DFT results

According to HISS+SOC, TaRh₂Zn (I4/mmm, #139) has a density of states within about 0.2 eV of the Fermi level of 0.237 states/eV per atom and a mean Fermi velocity of 8.250 10⁵ m/s. According to DFT (r2SCAN), the Co_{Hf} (q = 0) defect in HfCo₅ (F4̄3m, #216) (calculated in a cell of 24 atoms) has a mean outward shift of the defect site's first shell of neighbours of -0.062 Å and a largest shift of a host atom of 0.071 Å. According to optPBE-vdW, Co substituting for In in rock-salt InAs (Fm-3m) (1 in 27) (remark: doubtful: it includes the strain energy of another functional's geometry) has a substitution energy of 0.61 eV. According to HISS, a neutral Cu-on-Ag antisite (site 1 of 3) in AgCu2 (Cm) (36-atom cell) has a density of states within about 0.4 eV of the Fermi level of 0.223 states/eV per atom. According to DFT (r2SCAN), the V_{In} (q = 0) defect (site 1 of 2) in Sc₃In₃Ga₂N₈ (C2/m, #12) (calculated in a cell of 48 atoms) has a mean outward shift of the defect site's first shell of neighbours of 0.085 Å and a largest shift of a host atom of 0.610 Å. At the DFT (r2SCAN) level, the V_{Sn} (q = 0) defect in YAl₄Sn (F4̄3m, #216) (48-atom simulation cell, with respect to the elemental phases) shows a formation energy of 0.87 eV. At the optB88-vdW level, the V_{Se} (q = 0) defect (site 5 of 6) in W₃ReS₂Se₆ (Pm, #6) (24-atom simulation cell, with respect to the elemental phases) (remark: doubtful: it includes the strain energy of another functional's geometry) shows a formation energy of 2.14 eV. At the rVV10 level, a 2D sheet of SnSb₃Te₆ (Cm, #8) (2 ML) shows a density of states within about 0.2 eV of the Fermi level of 0.423 states/eV per atom.